First-principles data

[HSE06 hybrid DFT] polar orthorhombic HfO2 (No. 29), H–Si defect pair (H_i–Si_Hf), charge 0, spin 1/2, about C1 symmetry, nucleus: Hf with 7 O at 2.09 to 2.28 Å, 3.29 Å from the atom with the most spin (remark: this charge is never the stable one; the electron may be partly the host's own; the isotropic part lacks core polarization): isotropic ¹⁷⁷Hf hyperfine coupling a = 7.08 MHz, axial ¹⁷⁷Hf hyperfine coupling b (A∥ = a + 2b) = 0.62 MHz